Mo2Co2Ni (I4/mmm), +0.75% biaxial strain in the (110) plane by CHGNet 0.3.0 (machine-learned potential) => strain energy Es 0.610 meV atom⁻¹, direction-averaged in-plane stress σip (positive for tension) 0.843 GPa
MgCdSSe (P3m1), +1.2% uniaxial strain along [11-20] by PET-OMAD-S (machine-learned potential) => strain energy Es 0.470 meV atom⁻¹, σ (uniaxial, tension positive) 0.496 GPa
orthorhombic lithium metagermanate (Cmc2₁, No. 36), biaxially strained by -2.4% in the (001) plane by DFT-PBEsol => strain energy Es 5.636 meV atom⁻¹, direction-averaged in-plane stress σip (positive for tension) -3.610 GPa
monoclinic Hf₂TiNiSi₄ (Pm, No. 6), +3.6% shear deformation between [100] and [010] by PET-MAD-S 1.6 (machine-learned potential) => strain energy Es 5.897 meV atom⁻¹, shear stress 3.371 GPa
MoRu3 (P-6m2), +3% uniaxial strain along [11-20], other dimensions held by PET-OMat-S (machine-learned potential) => strain energy Es 15.94 meV atom⁻¹, σ (uniaxial, tension positive) 11.37 GPa
rhombohedral tribarium tungstate (R3̄, No. 148), (0001) plane strained biaxially by +1.6%, remaining dimensions unchanged by DFT-PBEsol => strain energy Es 4.939 meV atom⁻¹, direction-averaged in-plane stress σip (positive for tension) 2.970 GPa
Cd4S2SeTe (R3m), -1% biaxial strain in the (0001) plane by Stillinger-Weber (force field) => strain energy Es 1.844 meV atom⁻¹, direction-averaged in-plane stress σip (positive for tension) -1.107 GPa
Fe3Co3Ni4 (P4mm), +1% uniaxial strain along [001] by SevenNet-0 (machine-learned potential) => strain energy Es 0.433 meV atom⁻¹, σ (uniaxial, tension positive) 1.308 GPa
monoclinic Hg₃S₂Te (C2, No. 5), biaxially strained by +1.2% in the (100) plane by PBE+D3(BJ) => strain energy Es 1.051 meV atom⁻¹, direction-averaged in-plane stress σip (positive for tension) 0.526 GPa
rhombohedral KLiNb₂O₆ (R3, No. 146), biaxially strained by -3% in the (0001) plane by DFT-PBE => strain energy Es 21.68 meV atom⁻¹, direction-averaged in-plane stress σip (positive for tension) -7.472 GPa
ZrSiO4 (I41/amd), -0.75% uniaxial strain along [001] by rigid-ion Morse (force field) => strain energy Es 0.782 meV atom⁻¹, σ (uniaxial, tension positive) -3.080 GPa
rhombohedral Ge₅SiN₈ (R3̄m, No. 166), -2.4% uniaxial deformation along [11̄00] by DFT-PBEsol => strain energy Es 8.381 meV atom⁻¹, σ (uniaxial, tension positive) -11.35 GPa
PtPdSi2 (Pmc21), -1% biaxial strain in the (001) plane by DFT-PBE => strain energy Es 2.630 meV atom⁻¹, direction-averaged in-plane stress σip (positive for tension) -2.525 GPa
trigonal In₃GaTe₂Se₂ (P3m1, No. 156), biaxially strained by +0.8% in the (0001) plane by rev-vdW-DF2 => strain energy Es 0.847 meV atom⁻¹, direction-averaged in-plane stress σip (positive for tension) 0.533 GPa
tetragonal Ti₂V₂Mn₂FeCo (P4mm, No. 99), -1% uniaxial deformation along [001] by SevenNet-0 (machine-learned potential) => strain energy Es 0.725 meV atom⁻¹, σ (uniaxial, tension positive) -1.912 GPa
orthorhombic TiW₄ (Fmmm, No. 69), biaxially strained by -0.8% in the (001) plane by EAM (force field) => strain energy Es 3.245 meV atom⁻¹, direction-averaged in-plane stress σip (positive for tension) -4.075 GPa
tetragonal Zr₂N (P4₂/mnm, No. 136), +1.2% uniaxial deformation along [001] by PET-OMAD-S (machine-learned potential) => strain energy Es 1.980 meV atom⁻¹, σ (uniaxial, tension positive) 3.300 GPa
tetragonal AgScSe₂ (I4₁/amd, No. 141), [110] axis strained by +2%, remaining dimensions unchanged by DFT-PBE => strain energy Es 2.725 meV atom⁻¹, σ (uniaxial, tension positive) 2.078 GPa
PbHgSeTe (P63mc), +2.4% biaxial strain in the (0001) plane, other dimensions held by PBE+D3(BJ) => strain energy Es 6.471 meV atom⁻¹, direction-averaged in-plane stress σip (positive for tension) 0.881 GPa
antiperovskite Ti₃AlN, +1% uniaxial deformation along [110] by DFT (LDA) (remark: doubtful) => strain energy Es 0.464 meV atom⁻¹
triclinic BiSbAs₂O₁₀ (P1̄, No. 2), biaxially strained by +2% in the (100) plane by WC => strain energy Es 3.740 meV atom⁻¹, direction-averaged in-plane stress σip (positive for tension) 2.063 GPa
MgZn2O3 (P63mc), +1% biaxial strain in the (10-10) plane by CHGNet 0.3.0 (machine-learned potential) => strain energy Es 1.110 meV atom⁻¹, direction-averaged in-plane stress σip (positive for tension) 1.427 GPa
orthorhombic Cu₄Mn₄PAs₃ (Amm2, No. 38), biaxially strained by -2% in the (001) plane by MACE-MPA-0 (machine-learned potential) (remark: not the ground state) => strain energy Es 2.980 meV atom⁻¹, direction-averaged in-plane stress σip (positive for tension) -1.819 GPa
rutile germania, biaxially strained by -1.2% in the (001) plane by DFT-PBEsol => strain energy Es 3.396 meV atom⁻¹, direction-averaged in-plane stress σip (positive for tension) -4.651 GPa